DFT results

DFT (r2SCAN) gives the Zn 2p photoelectron line of brannerite-type zinc metavanadate in #12 (reference: zinc, in space group 194) a binding energy from the valence band top of 1019.53 eV, a binding energy shift of -2.27 eV, an initial state part of the shift of -4.08 eV and a screening part of the shift of 1.81 eV.
r2SCAN+rVV10 predicts that GeS (germanium(II) sulfide) in #186 has a non-polar reference's energy above the crystal of 143 meV/atom.
r2SCAN + SOC gives positive charge carriers (holes) in bismuth magnesium oxide (Bi4MgO8) in #2 (remark: The undoped crystal's own electrons and holes change the coefficient by 10 μV/K or more up to 10¹⁹ per cm³ at 900 K, and the second set's often at heavier doping and lower temperature too. Those values hang on the gap, and on giving electrons and holes the same relaxation time. r2SCAN usually makes a gap too narrow. HSE06 gives these bands a gap of 1.68 eV) a Seebeck coefficient at 900 K (doping 1e+18 per cm³) of 275 μV/K, a Seebeck coefficient at 900 K (doping 1e+19 per cm³) of 572 μV/K, a Seebeck coefficient at 900 K (doping 1e+20 per cm³) of 384 μV/K and a Seebeck coefficient at 900 K (doping 1e+21 per cm³) of 190 μV/K.
r2SCAN+U+rVV10 predicts that MnC6O6N2H6S2F6 in P-1 (remark: without LO-TO splitting) has a top optical phonon of 3147 cm⁻¹.